compound  symmetry  system  method  remark  result  lab value
CsCl-type uranium antimonide(110) surface  -  13.0 Å film  MGGAC  -  computed electronic band gap 0.00 eV  bulk USb (NaCl type, Fm-3m): band gap = 0 eV (metallic, no gap)
SrPdP  P63/mmc  As substituting for P, 1 in 8  DFT-r2SCAN  doubtful  density of states within about 0.4 eV of the Fermi energy 0.489 states/eV per atom  -
NbPd2Al3  P4/mmm  substitutional Mn on the Nb site (Mn(Nb)), 1 in 4  DFT-r2SCAN  -  energy of substitution 0.40 eV  -
CuIrGeS4  Imma  substitutional Al on the Ge site (Al(Ge)), 1 in 4  DFT-r2SCAN  -  a-axis lattice constant 6.995 Å; unit-cell parameter b 7.068 Å; lattice parameter c 9.839 Å; avg. dopant–NN distance (6 neighbors) 2.398 Å; change in average atomic volume -0.135 %  -
Cs3IrF6  C2/m  Ba substituting for Cs (6-fold site), 1 in 9  DD-RSH-CAM  -  computed largest Eg near the Fermi energy 6.785 eV; computed gap between the highest occupied and lowest unoccupied levels 6.785 eV; net spin magnetic moment per cell 1 μ_B; largest local magnetic moment (spin contribution) 0.684 μ_B  -
germanium disulfide  Fdd2  substitutional Fe on the Ge site (Fe(Ge)) (site 1 of 2), 1 in 12  PBEsol+U  -  net spin magnetic moment per cell 3.996 μ_B; largest local magnetic moment (spin contribution) 3.883 μ_B  -
Hf5Si3  P63/mcm  -  HSEsol  -  density of states within about 0.4 eV of the Fermi energy 0.348 states/eV per atom  -
Ni2AuZn  I-4m2  (100) surface, 3.7 Å film  DFT-r2SCAN  -  density of states within about 0.2 eV of the Fermi energy 0.953 states/eV per atom  -
K3OBr  P4/mbm  (100) surface, 14.5 Å film  HISS  -  ionization potential (IP) 2.60 eV  -
MoIr5Al4  P4/mmm  -  PET-MAD-S 1.6 (machine-learned potential)  without LO-TO splitting  maximum zone-center phonon frequency (no LO-TO splitting) 438 cm^-1  -
TeSe5(100) surface  C2  10.5 Å film  DFT-PBEsol  -  electron affinity 4.98 eV  -
Ga2BP3  Cm  -  PET-OMat-S (machine-learned potential)  -  compression modulus 95 GPa  -
LaScP2  R-3m  (11-20) surface, 11.9 Å film  DFT-PBEsol  -  WF 3.65 eV  -
BeHg3Se2Te2  Pmm2  neutral Be vacancy, 32-atom cell  TASK  -  computed largest Eg near the Fermi energy 0.360 eV; computed gap between the highest occupied and lowest unoccupied levels 0.000 eV  -
LaRu2Sb2(101) surface  I4/mmm  4.1 Å film  N12  doubtful: it includes the strain energy of another functional's geometry  surface energy per unit area 1.26 J/m2  -
ScHfCo2(110) surface  P4/mmm  6.6 Å film  HISS  -  WF 4.34 eV  -